PET-OMAD-S (machine-learned potential) gives orthorhombic CdMgSeTe [I212121] an average volume per atom of 30.3 Å3/atom.
GGA-PBEsol predicts that FeIr3 [P4/mmm] (+3.6% biaxial strain in the (110) plane) has an average volume per atom of 14.1 Å3/atom.
r²SCAN predicts that tetragonal GaRh2Co4Mo [P4/mmm] has an average volume per atom of 12.1 Å3/atom.
HISS+SOC gives rhombohedral InRb2SbI6 [R3] (at 1 gigapascals) an average volume per atom of 44.0 Å3/atom.
GGA-PBEsol gives rhombohedral TaLi7O6 [R3] (under uniaxial strain of +2.4% in the [0001] direction) an average volume per atom of 9.2 Å3/atom.
r2SCANh predicts that cubic PbCs2Br6 [Fm-3m] has an average volume per atom of 37.4 Å3/atom.
HSE gives BaAg2NbS4 [I222] an average volume per atom of 25.1 Å3/atom.
r²SCAN gives tetragonal W4GeSi7 [P4mm] an average volume per atom of 13.6 Å3/atom.